DFT results

When triclinic Ag1 Br2 Cl4 Na2 Tl1 (P1, #1) is calculated with LDA (remark: doubtful), the harmonic mean of the directional hole effective masses is 1.760 m0.
When rhombohedral F6 P1 Tl1 (R-3, #148) is calculated with MS-B86bl (remark: doubtful), the harmonic mean of the directional hole effective masses is 2.739 m0.
When monoclinic Cl3 Fr2 I2 Na3 (Cm, #8) is calculated with HLE17 (remark: doubtful), the harmonic mean of the directional hole effective masses is 2.245 m0.
When monoclinic Ca1 O8 Sr3 (P2, #3) is calculated with PBEsol (remark: doubtful), the harmonic mean of the directional hole effective masses is 1.631 m0.
We ran TASK on orthorhombic Cd6 S5 Se1 (Pmm2, #25) and found that its harmonic mean of the directional hole effective masses is 0.502 m0.
We ran LDA on tetragonal Cd2 Mg1 Te4 Zn1 (P-42m, #111) and found that its harmonic mean of the directional hole effective masses is 0.194 m0.
We ran AM05 on cubic Ba1 Mg1 Mo1 O6 Sr1 (F-43m, #216) (remark: doubtful) and found that its harmonic mean of the directional hole effective masses is 1.453 m0.
We ran EV93 on Be2SnGeP4 (I-4) and found that its harmonic mean of the directional hole effective masses is 0.273 m0.
We ran HSE06 on monoclinic Hg3 Se1 Te3 Zn1 (Cm, #8) (remark: doubtful: the gap is so narrow that the bands may be inverted) and found that its harmonic mean of the directional hole effective masses is 0.060 m0.
We ran PBEsol on monoclinic Be1 Mg1 Se2 Te4 Zn4 (Cm, #8) and found that its harmonic mean of the directional hole effective masses is 0.276 m0, its isotropic shear modulus μ (Hill approximation) is 24.20 GPa, its Hill-averaged Young's modulus is 62.88 GPa, its max. Γ phonon freq. (computed cell) is 433.8 cm⁻¹, its mixing enthalpy with respect to Imm2 BeZn2SeTe2 and Imm2 MgZn2SeTe2 is 2.978 meV per atom and its Poisson's ratio (Hill) is 0.299.
We ran vdW-DF-cx on trigonal Pt1 S10 Sn2 Zr2 (P-3m1, #164) and found that its harmonic mean of the directional hole effective masses is 1.295 m0.
When RaMg2S2O (Immm) is calculated with PBEsol, the harmonic mean of the directional hole effective masses is 0.556 m0, the isotropic shear modulus μ (Hill approximation) is 33.49 GPa, the Hill-averaged Young's modulus is 85.44 GPa, the Poisson's ratio (Hill) is 0.275 and the polycrystalline longitudinal sound velocity is 4.754 km s⁻¹.